Computed values

| formula | space group | case | theory | remark | result |
|---|---|---|---|---|---|
| 2H-tungsten disulphide | - | Au_W | DD-RSH-CAM | - | distance from the Au atom to its nearest neighbour, S (charge -2) 2.36 Å; displacement of the Au atom from the lattice site (charge -2) 0.48 Å |
| bare (0001) face of ruthenium | - | reaction Hf(NMe2)4 → Hf(NMe2)3* + NMe2* (Hf(NMe2)4 = tetrakis(dimethylamido)hafnium) at a full inhibitor layer of N,N-dimethylaniline (bound by PhNMe2 → C8H10N* + ½ H2; 1.9 per nm²), surface cell area 1.57 nm² | r2SCAN+rVV10 | not checked against measurements; the inhibitors move aside, over an unknown barrier | reaction energy (from the separated reactants to the adsorbed products) 0.02 eV |
| In(NCO)₃ → In(NCO)₂ + NCO (gas phase) | - | - | PBE0-D3(BJ)//ωB97X-D3(BJ) | not checked against measurements | bond dissociation energy at 0 K 3.43 eV |
| F* on Mo(321) | - | - | detailed balance with unit sticking on RPBE//rev-vdW-DF2 | the same calculation in rev-vdW-DF2 missed its lab check on binding energies | log10 of the desorption rate constant in s⁻¹ (200 °C) -41.9; log10 of the desorption rate constant in s⁻¹ (300 °C) -32.1; log10 of the desorption rate constant in s⁻¹ (400 °C) -25.1 |
| rupture of the Si–N linkage upon NH₂O⁻ attack on SiF₃–NHSiH₃ (a molecular model of silicon nitride) in aqueous media | - | explicit solvation by 3 further H2O, 1 mol dm⁻³ etchant, by an associative mechanism | ωB97M-V/SMD//B3LYP-D4 | this method missed its lab check; in ωB97M-V/SMD it lies below a neighboring minimum, so is no barrier from that side | Gibbs energy of the fourth transition state relative to the separated reactants (H transfer, 25 °C) -37.1 kJ/mol; Gibbs energy of the fifth transition state relative to the separated reactants (H transfer, 25 °C) -52.0 kJ/mol |
| InGaZnO₄ (amorphous) | - | O atom (bonded to 1 In and 2 Zn; to 1 In, 1 Ga and 2 Zn without the defect; 3.88 Å from the defect) at an O vacancy (charge 0; the missing O was bonded to 1 In, 1 Ga and 1 Zn; nearest metals In at 1.8 Å, Zn at 1.9 Å, Ga at 2.3 Å, In at 2.9 Å and In at 3.5 Å) | DFT (r2SCAN) | not checked against measurements; a learned potential made the glass; with the core hole its sign may differ | initial-state O 1s binding-energy shift (relative to its element's mean in the defect-free film) -0.15 eV; initial-state O 1s binding-energy shift (relative to the same atom without the defect) -0.07 eV |
| initially clean monoclinic HfO₂(-111) with 5.3 HF per nm² adsorbed | - | 1.31 nm² supercell | r2SCAN+rVV10 | a rebuilt layer, which a real surface needn't reach; from a provisional projection | mean H-O ICOHP (added H bonded to 1 O) -9.01 eV; mean H-O bond order ICOBI (added H bonded to 1 O) 0.74 |
| zinc-blende indium(III) phosphide | F-43m, no. 216 | - | r2SCAN + Boltzmann transport (3- and 4-phonon scattering) | only informally compared with measurements | lattice thermal conductivity at 300 K (isotopically pure) 64.9 W/(m K) |
| the reaction Al(CH3CH(CH2)CH3)3* + ScBr3* → Al(CH3CH(CH2)CH3)3Br* + ScBr2* on Al/Sc-terminated Al3Sc(111) | - | - | optB88-vdW//rev-vdW-DF2 | the same calculation in rev-vdW-DF2 missed its lab check; no saddle was found on the path | energy of the proposed path's top above the separately adsorbed reactants 1.19 eV |
| *Al(CH₃CH(CH₂)CH₃)2F → *Al(CH₃CH(CH₂)CH₃)2 + *F on γ-TiAl(110) (Al-terminated) | - | - | r2SCAN+rVV10//rev-vdW-DF2 | the same calculation in rev-vdW-DF2 missed its lab check; the slab's lower magnetic state isn't used | activation barrier from the adsorbed reactant 0.70 eV; energy of the transition state relative to the gas-phase reactant -1.23 eV |
| SiO₂(101) (α-cristobalite, 4.9 NH₂/nm²) | - | band of the wag of NH2 bonded to Hf and Si (the lower in wavenumber of 2 such; one mode per cell) at the reacting site after the step N-H* + HfCl4 → N-HfCl3* + HCl, 1.6 nm² surface cell | r2SCAN+rVV10 | not checked against measurements; one of several forms of this termination; the product may have lower forms | infrared intensity (per cell, field normal to the surface) 11 km/mol |
| gas-phase reaction WF6 + SiH3OH → W(OSiH3)F5 + HF | - | second reactant: a molecular model of a lone silanol, in its smallest model; surface modeled: silica | transition-state theory with Eckart tunneling on PW6B95-D3(BJ)//ωB97X-D3(BJ) | not checked against measurements | log10 of the rate constant in cm³ molecule⁻¹ s⁻¹ (100 °C, high-pressure limit) -22.5; log10 of the rate constant in cm³ molecule⁻¹ s⁻¹ (200 °C, high-pressure limit) -20.8; log10 of the rate constant in cm³ molecule⁻¹ s⁻¹ (300 °C, high-pressure limit) -19.7; log10 of the rate constant in cm³ molecule⁻¹ s⁻¹ (400 °C, high-pressure limit) -18.9 |